DFT results

Calculations on ZrC(110) with a Ca(111) overlayer with r²SCAN+rVV10 yield an interface separation energy of 2.39 J m⁻², a Wad (capped at 2γ_metal) of 1.12 J m⁻² and a contact angle of 0 °.

Calculations on Rb3MnSc3S8 (space group R-3m) with r²SCAN+rVV10 shifted to the HSE06 gap yield an E_onset (direct absorption, α = 10/μm) of 2.86 eV.